First-principles data

Within GGA-PBEsol, xenotime O4PY is found to have an elastic stiffness constant C44 of 74.13 GPa, a Voigt-Reuss-Hill Poisson ratio ν_VRH of 0.310, a polycrystalline longitudinal sound velocity of 7.351 km s⁻¹, an aggregate shear-wave velocity V_S of 3.860 km s⁻¹ and a Debye temperature Θ_D from the average sound velocity of 563.6 K. Within DFT-LDA, MoTiV2 (Fm-3m, cubic) is found to have an elastic stiffness constant C44 of 22.81 GPa, a Voigt-Reuss-Hill Poisson ratio ν_VRH of 0.413, a polycrystalline longitudinal sound velocity of 5.866 km s⁻¹, an aggregate shear-wave velocity V_S of 2.254 km s⁻¹ and a Debye temperature Θ_D from the average sound velocity of 317.2 K. BaSn2Te3 (P-3m1, trigonal) was studied in MACE-MPA-0 (machine-learned potential), where its elastic stiffness constant C44 equals 28.55 GPa, its Voigt-Reuss-Hill Poisson ratio ν_VRH equals 0.269, its polycrystalline longitudinal sound velocity equals 3.188 km s⁻¹, its aggregate shear-wave velocity V_S equals 1.793 km s⁻¹ and its Debye temperature Θ_D from the average sound velocity equals 179.0 K. MgPb2SnTe4 (P4mm, tetragonal) was studied in GGA-PBEsol, where its elastic stiffness constant C44 equals 14.82 GPa, its Voigt-Reuss-Hill Poisson ratio ν_VRH equals 0.256, its polycrystalline longitudinal sound velocity equals 3.379 km s⁻¹, its aggregate shear-wave velocity V_S equals 1.937 km s⁻¹ and its Debye temperature Θ_D from the average sound velocity equals 203.5 K. CSi5Ti8 (I-4, tetragonal) was studied in PET-OMat-S (machine-learned potential), where its elastic stiffness constant C44 equals 48.29 GPa, its Voigt-Reuss-Hill Poisson ratio ν_VRH equals 0.268, its polycrystalline longitudinal sound velocity equals 7.343 km s⁻¹, its aggregate shear-wave velocity V_S equals 4.135 km s⁻¹ and its Debye temperature Θ_D from the average sound velocity equals 557.6 K. BaGa2Te4 (P4/nbm, tetragonal) was studied in PET-OMAD-S (machine-learned potential), where its elastic stiffness constant C44 equals 13.56 GPa, its ω_max(Γ) of the simulation cell equals 222.5 cm⁻¹, its Voigt-Reuss-Hill Poisson ratio ν_VRH equals 0.256, its polycrystalline longitudinal sound velocity equals 2.706 km s⁻¹, its aggregate shear-wave velocity V_S equals 1.549 km s⁻¹ and its Debye temperature Θ_D from the average sound velocity equals 158.9 K. Within PET-OMat-S (machine-learned potential), CoGaNi2 (P4/mmm, tetragonal) is found to have an elastic stiffness constant C44 of 102.7 GPa and a Voigt-Reuss-Hill Poisson ratio ν_VRH of 0.323. KLi2Sb (Fm-3m, cubic) was studied in HSE06 hybrid DFT, where its elastic stiffness constant C44 equals 8.40 GPa, its Voigt-Reuss-Hill Poisson ratio ν_VRH equals 0.287, its polycrystalline longitudinal sound velocity equals 3.761 km s⁻¹, its aggregate shear-wave velocity V_S equals 2.057 km s⁻¹ and its Debye temperature Θ_D from the average sound velocity equals 239.5 K. Within GFN1-xTB (tight binding), TaW7 (P4/mmm, tetragonal) is found to have an elastic stiffness constant C44 of 204.7 GPa, a Voigt-Reuss-Hill Poisson ratio ν_VRH of 0.291, a polycrystalline longitudinal sound velocity of 5.374 km s⁻¹, an aggregate shear-wave velocity V_S of 2.916 km s⁻¹ and a Debye temperature Θ_D from the average sound velocity of 379.7 K. AgGaSrZn (R3m, rhombohedral) was studied in PET-OMat-S (machine-learned potential), where its elastic stiffness constant C44 equals 11.13 GPa, its Voigt-Reuss-Hill Poisson ratio ν_VRH equals 0.304, its polycrystalline longitudinal sound velocity equals 3.360 km s⁻¹, its aggregate shear-wave velocity V_S equals 1.782 km s⁻¹ and its Debye temperature Θ_D from the average sound velocity equals 204.1 K. Within PET-OMAD-S (machine-learned potential), AuC2SnTi4 (P-6m2, hexagonal) is found to have an elastic stiffness constant C44 of 57.92 GPa, a Voigt-Reuss-Hill Poisson ratio ν_VRH of 0.296, a polycrystalline longitudinal sound velocity of 5.498 km s⁻¹, an aggregate shear-wave velocity V_S of 2.961 km s⁻¹ and a Debye temperature Θ_D from the average sound velocity of 408.3 K. Within HSE06 hybrid DFT, BaCd2Sb (P4mm, tetragonal) is found to have an elastic stiffness constant C44 of 9.50 GPa. Within EAM (force field), CuPt5 (P-62m, hexagonal) is found to have an elastic stiffness constant C44 of 46.29 GPa, a Voigt-Reuss-Hill Poisson ratio ν_VRH of 0.384, a polycrystalline longitudinal sound velocity of 4.083 km s⁻¹, an aggregate shear-wave velocity V_S of 1.771 km s⁻¹ and a Debye temperature Θ_D from the average sound velocity of 244.6 K. ordered AlP0.8Sb0.2 (I-4, tetragonal) was studied in PET-OMat-S (machine-learned potential), where its elastic stiffness constant C44 equals 54.61 GPa, its Voigt-Reuss-Hill Poisson ratio ν_VRH equals 0.259, its theoretical Vickers hardness (H_v, empirical model) equals 6.389 GPa, its polycrystalline longitudinal sound velocity equals 6.795 km s⁻¹, its aggregate shear-wave velocity V_S equals 3.874 km s⁻¹ and its Debye temperature Θ_D from the average sound velocity equals 454.6 K. GePTe3 (R-3, rhombohedral) was studied in rVV10, where its elastic stiffness constant C44 equals 8.76 GPa and its Voigt-Reuss-Hill Poisson ratio ν_VRH equals 0.254. Within PET-MAD-S 1.6 (machine-learned potential), Mg2SeTe2Zn (I-4m2, tetragonal) is found to have an elastic stiffness constant C44 of 25.15 GPa, a Voigt-Reuss-Hill Poisson ratio ν_VRH of 0.315, a polycrystalline longitudinal sound velocity of 3.999 km s⁻¹, an aggregate shear-wave velocity V_S of 2.078 km s⁻¹ and a Debye temperature Θ_D from the average sound velocity of 224.2 K. Within GGA-PBEsol, F6FrOs (R-3m, rhombohedral) is found to have an elastic stiffness constant C44 of 2.72 GPa, a max. atomic spin moment m_s of 1.587 μ_B, a Voigt-Reuss-Hill Poisson ratio ν_VRH of 0.318, a polycrystalline longitudinal sound velocity of 1.857 km s⁻¹, an aggregate shear-wave velocity V_S of 0.960 km s⁻¹ and a Debye temperature Θ_D from the average sound velocity of 118.4 K. ordered In0.5Ga0.375Al0.125Sb (P-4m2, tetragonal) was studied in GGA-PBEsol, where its elastic stiffness constant C44 equals 30.58 GPa, its Voigt-Reuss-Hill Poisson ratio ν_VRH equals 0.282, its theoretical Vickers hardness (H_v, empirical model) equals 3.571 GPa, its polycrystalline longitudinal sound velocity equals 3.772 km s⁻¹, its aggregate shear-wave velocity V_S equals 2.077 km s⁻¹ and its Debye temperature Θ_D from the average sound velocity equals 218.0 K. Within MACE-MPA-0 (machine-learned potential), As4Au2Ba3Hg2 (P-3m1, trigonal) is found to have an elastic stiffness constant C44 of 19.79 GPa, a Voigt-Reuss-Hill Poisson ratio ν_VRH of 0.271, a polycrystalline longitudinal sound velocity of 3.204 km s⁻¹, an aggregate shear-wave velocity V_S of 1.797 km s⁻¹ and a Debye temperature Θ_D from the average sound velocity of 195.4 K. SSn6Te5 (P-3m1, trigonal) was studied in MACE-MPA-0 (machine-learned potential), where its elastic stiffness constant C44 equals 32.37 GPa, its Voigt-Reuss-Hill Poisson ratio ν_VRH equals 0.282, its polycrystalline longitudinal sound velocity equals 3.314 km s⁻¹, its aggregate shear-wave velocity V_S equals 1.825 km s⁻¹ and its Debye temperature Θ_D from the average sound velocity equals 192.1 K. Within PET-OMat-S (machine-learned potential), BaGaPtZn2 (I4mm, tetragonal) is found to have an elastic stiffness constant C44 of 23.02 GPa, a Voigt-Reuss-Hill Poisson ratio ν_VRH of 0.383, a polycrystalline longitudinal sound velocity of 3.026 km s⁻¹, an aggregate shear-wave velocity V_S of 1.317 km s⁻¹ and a Debye temperature Θ_D from the average sound velocity of 157.5 K. Within PET-OMAD-S (machine-learned potential), Pd2AuZn3 (P4/mmm) is found to have an elastic stiffness constant C44 of 67.95 GPa, a Voigt-Reuss-Hill Poisson ratio ν_VRH of 0.370, a polycrystalline longitudinal sound velocity of 4.128 km s⁻¹, an aggregate shear-wave velocity V_S of 1.876 km s⁻¹ and a Debye temperature Θ_D from the average sound velocity of 259.8 K. Cs3SeTaTe3 (R3m, rhombohedral) was studied in GGA-PBEsol, where its elastic stiffness constant C44 equals 4.88 GPa. Be3HgS3Se (R3m, rhombohedral) was studied in GGA-PBEsol, where its elastic stiffness constant C44 equals 11.64 GPa.